Co2Ni3Cu (P4/mmm, No. 123)
functional: r2SCAN + SOC
spin contribution to the magnetization: 1.04 T

ScFe4Al8 (I4/mmm, No. 139)
functional: r2SCAN + SOC
spin contribution to the magnetization: 0.43 T

ScFe3Co8Ga4 (R-3m, No. 166)
functional: r2SCAN + SOC
spin contribution to the magnetization: 0.98 T

CoPd7 (Fm-3m)
functional: r2SCAN + SOC
spin contribution to the magnetization: 0.48 T

Fe5Co24 (I-43m, No. 217)
functional: r2SCAN + SOC
spin contribution to the magnetization: 2.10 T

ScHfCoCu (F-43m)
functional: r2SCAN + SOC
spin contribution to the magnetization: 0.09 T

NbFe4Ru (F-43m, No. 216)
functional: r2SCAN + SOC
spin contribution to the magnetization: 1.64 T

CoPd6Cu (Fm-3m, No. 225)
functional: r2SCAN + SOC
spin contribution to the magnetization: 0.37 T

Cr5Ga (Cmmm, No. 65)
functional: r2SCAN + SOC
spin contribution to the magnetization: 0.43 T

FeRhIrGa (F-43m, No. 216)
functional: r2SCAN + SOC
spin contribution to the magnetization: 0.99 T

MgMoFe4 (F-43m, No. 216)
functional: r2SCAN + SOC
spin contribution to the magnetization: 1.16 T

GdSc(BO3)2 (R-3)
functional: r2SCAN + SOC
spin contribution to the magnetization: 0.73 T

Mn2CrGe (Fm-3m, No. 225)
functional: r2SCAN + SOC
spin contribution to the magnetization: 0.80 T

HfCo4Ag (F-43m)
functional: r2SCAN + SOC
spin contribution to the magnetization: 0.87 T

TiCrMnAl (F-43m)
functional: r2SCAN + SOC
spin contribution to the magnetization: 0.52 T

NbCrFe (Amm2, No. 38)
functional: r2SCAN + SOC
spin contribution to the magnetization: 0.12 T

Mn6Si5 (Ibam, No. 72)
functional: r2SCAN + SOC
spin contribution to the magnetization: 1.29 T

YMgFe (C2/m, No. 12)
functional: r2SCAN + SOC
spin contribution to the magnetization: 0.34 T

CrZn2Al8 (C2/m, No. 12)
functional: r2SCAN + SOC
spin contribution to the magnetization: 0.19 T

Fe6Ge2C (P4/mmm, No. 123)
functional: r2SCAN + SOC
spin contribution to the magnetization: 0.65 T

ScFe3Ge2 (P6_3/mmc, No. 194)
functional: r2SCAN + SOC
spin contribution to the magnetization: 0.87 T

C6H8GdNO9S (P-1, No. 2)
functional: r2SCAN + SOC
spin contribution to the magnetization: 0.30 T

Ti3W (Fm-3m)
functional: r2SCAN + SOC
spin contribution to the magnetization: 0.39 T

L21 Co2FeIn
functional: r2SCAN + SOC
spin contribution to the magnetization: 1.21 T